Calculated properties

Formula  Space group  System  Functional  Remark  Surface energy [J/m²]
Co3Al4  R-3m  (0001) surface  r2SCAN meta-GGA  -  1.84
orthorhombic BiCrO₃  -  (101) slab  r²SCAN+U  -  1.11
NbBr₄  No. 12  (201̄) slab  r²SCAN+rVV10  -  0.13
AgCdGaTe₃  No. 8  (100) slab  r²SCAN+rVV10  may be polar  0.43